{"compound": "gas-phase dissociation Et2O → CH3CHOCH2CH3 + H", "system": "parent molecule: diethyl ether", "method": "CCSD(T)//ωB97X-D3(BJ)", "remark": "not checked against measurements", "bond dissociation energy (BDE) at 0 K [eV]": 4.03}
{"compound": "missing oxygen atom in amorphous In-Ga oxide with an In-to-Ga atomic ratio of 1:1", "system": "realization no. 4 of the 180-atom cell", "method": "r2SCAN", "remark": "a learned potential made the glass; not checked against measurements", "⟨E⟩ over all locally relaxed O sites minus E of the most stable configuration found, charge state +2 [eV]": 1.86, "width (σ) of the energy distribution over all O sites, q = +2, each only locally relaxed [eV]": 0.76}
{"compound": "isolated system of one neutral molybdenum atom and one neutral technetium atom", "system": "zero of energy at infinitely separated atoms, lowest electronic state obtained", "method": "scalar-relativistic r2SCAN", "remark": "not checked against measurements", "interatomic potential at 0.3 Å [eV]": 10720.6, "interatomic potential at 0.35 Å [eV]": 7312.6, "interatomic potential at 0.4 Å [eV]": 5161.3, "interatomic potential at 0.45 Å [eV]": 3620.5, "interatomic potential at 0.5 Å [eV]": 2614.4, "interatomic potential at 0.6 Å [eV]": 1476.3}
{"compound": "Nb", "space_group": "Im-3m", "system": "interstitial F at the 1/2⟨111⟩ edge dislocation, Burgers vector 1/2⟨111⟩, line along ⟨112⟩, glide plane (110), one defect per 8.0 Å of line", "method": "PBEsol", "distance between F and its closest neighboring atom in the bulk [Å]": 2.07, "Löwdin atomic charge on F (bulk) [e]": -0.32}
{"compound": "amorphous InGaZnO4 (cooled at 3 K/ps)", "system": "O atom (bonded to 1 In, 1 Ga and 1 Zn; to 2 In, 1 Ga and 1 Zn without the defect; 1.84 Å from the defect) at interstitial H (charge -1; as a hydroxyl; nearest metals Zn at 2.3 Å, Ga at 2.3 Å, In at 2.5 Å, Ga at 2.8 Å and In at 2.8 Å)", "method": "HSE06 on r2SCAN geometries", "remark": "such values missed their lab check; a learned potential made the glass; it may ionize in a larger cell; metals trap two of the electrons, and in HSE06 such forms are almost never as stable as charge +1", "¹⁷O quadrupole coupling constant (C_Q) [MHz]": 3.58}
{"compound": "amorphous SiO2 slab bearing 4.1 OH per square nanometer of surface", "system": "band of the Si-O stretch of OH bonded to Hf and Si (mixed with the bend of OH bonded to Si; one mode per cell) at the reacting site after the step O-H* + HfCl4 → O-HfCl3* + HCl, simulation cell of 1.5 nm²", "method": "rev-vdW-DF2", "remark": "one small patch, and a learned potential made the glass; the product may have lower forms", "mean length of the bonds involved in the stretch [Å]": 1.687}
{"compound": "amorphous Al2O3 surface bearing 7.2 OH groups per nm²", "system": "reaction O-H* + HfCl4 → O-HfCl3* + HCl at a full inhibitor layer of bis(dimethylamino)dimethylsilane (bound by SiMe2(NMe2)2 + H* → SiC4H12N* + C2H7N; 1.8 per nm²), 1.11 nm² slab cell, gas phase at 10 Pa", "method": "transition-state theory on HSE06-D3(BJ)//r2SCAN+rVV10", "remark": "not checked against measurements; a lower path may exist; from a constrained structure, not a true saddle; one patch of a glass that a learned potential made; the separated products may be too high; the slab has a lower form; the top may be a constrained point on the way into the layer; with estimated vibrations", "lg(r_net / s⁻¹) per site, competing pathways excluded, T = 150 °C": 0.1, "lg(r_net / s⁻¹) per site, competing pathways excluded, T = 250 °C": 2.5, "lg(r_net / s⁻¹) per site, competing pathways excluded, T = 350 °C": 2.3}
{"compound": "Cu (111), bare", "system": "reaction TaCl5 → TaCl4* + Cl*, 0.88 nm² slab cell, gas phase at 10 Pa", "method": "transition-state theory on rev-vdW-DF2//r2SCAN+rVV10", "remark": "this method missed its lab check on sticking probabilities", "Arrhenius activation energy of the reaction from the adsorbed state at 250 °C [eV]": 0.23, "log10 of the surface reaction rate constant relative to the adsorbed state, k in s⁻¹, T = 250 °C": 10.2, "log10(k_rev/s⁻¹) at 250 °C": 7.2, "log10 of the forward rate per site in s⁻¹ at 250 °C, ignoring the reverse reaction": 4.1}